Compound; System; Theory; Remark; Result
α-cristobalite SiO2(101) surface with a single-silanol density of 4.9 nm⁻²; "reaction Hf-O-H* + GaMe3 → Hf-O-GaMe2* + CH4 (next cycle's ligand exchange; following O-H* + HfCl4 → O-HfCl3* + HCl and then O-HfCl3* + H2O → O-HfCl2(OH)* + HCl and then O-HfCl2(OH)* + H2O → O-HfCl(OH)2* + HCl and then O-HfCl(OH)2* + H2O → O-Hf(OH)3* + HCl; the grafted Hf is bonded to one O and one OH of the surface), 1.63 nm² supercell"; HSE06-D3(BJ)//r²SCAN+rVV10; not checked against measurements; "precursor-state adsorption energy before reaction (negative = bound) -0.87 eV; reaction energy with both reactants and products at infinite separation -1.40 eV; energy change from the separated reactants to the separated products, at the energetically preferred site found -1.51 eV; product-complex energy relative to the separated reactants (products adsorbed, not yet desorbed) -1.52 eV; energy cost of desorbing the gaseous product from the surface 0.12 eV"
Si(110) surface with all other surface sites capped by H; reaction Si3H8(g) → Si2H5* + SiH3* (dissociative adsorption) at two top atoms that surface each other across a trough (bare Si and bare Si), 1.25 nm² supercell; RPBE//r²SCAN+rVV10; not checked against measurements; "precursor-state adsorption energy before reaction (negative = bound) 0.38 eV; reaction energy from separated reactants to product -1.48 eV"
otherwise H-covered 4H-SiC(000-1) with bilayer steps; "reaction N2(g) → N2* (addition to dangling bonds; one N atom bonds to each site) at an atom of a step's edge and the lower terrace's nearest (bare Si and bare C), 2.62 nm² cell"; rev-vdW-DF2//r²SCAN+rVV10; "not checked against measurements; one of the step's bonds has already formed"; precursor-state adsorption energy before reaction (negative = bound) -0.44 eV
(100)-oriented β-ZrF4 surface; ligand transfer F* + AlCl(CH3)2 → Cl* + AlF(CH3)2, which hands Cl to a top Zr atom (originally bonded to 6 F), 1.54 nm² supercell; r²SCAN+rVV10; not checked against measurements; "adsorption energy of the unreacted molecule (negative = exothermic) -1.79 eV; energy of the separated products relative to the separated reactants 0.04 eV; final-state energy before desorption, relative to the separated reactants -1.73 eV; desorption energy of the gaseous reaction product 1.77 eV"
clean Ge(001)-(2×1) surface with Si as the topmost atomic layer; reaction Si2H6(g) → Si2H5* + H* (dissociative adsorption) at the two atoms of one dimer (bare Si and bare Si), 2.56 nm² supercell; rev-vdW-DF2//r²SCAN+rVV10; not checked against measurements; "precursor-state adsorption energy before reaction (negative = bound) -0.54 eV; reaction energy from separated reactants to product -2.18 eV"
fluorinated monoclinic HfO2(-111) surface at a F coverage of 18.3 nm⁻²; "ligand transfer F* + AlCl(CH3)2 → CH3* + AlFCl(CH3), which hands CH3 to a top Hf atom (originally bonded to 5 F and 3 O; already with 2 CH3 in place of as many F), 1.31 nm² supercell"; HSE06-D3(BJ)//r²SCAN+rVV10; "not checked against measurements; the starting surface has a lower form; the surface is metastable, as it has a lower form"; adsorption energy of the unreacted molecule (negative = exothermic) -1.48 eV
otherwise H-covered Ge(110); reaction Ge2H6(g) → Ge2H5* + H* (dissociative adsorption) at two bonded surface atoms (bare Ge and bare Ge), 1.36 nm² cell; RPBE//r²SCAN+rVV10; not checked against measurements; "precursor-state adsorption energy before reaction (negative = bound) 0.21 eV; reaction energy from separated reactants to product -0.82 eV"
pristine wurtzite ZnO(10-10); etch step CF4(g) → CF3 (on 1 O) + F (on 2 Zn) (CF4 breaking its C-F bond), cell area 1.34 nm²; HSE06-D3(BJ)//r²SCAN+rVV10; not checked against measurements; "adsorption energy of the pre-reaction complex (negative if exothermic) -0.23 eV; product energy relative to the separated reactants -1.48 eV"